[GGA-PBEsol] cubic Al4YLa3O12 (Im-3m, #229), at p = 6 GPa (remark: without LO-TO splitting): top optical phonon = 793 cm-1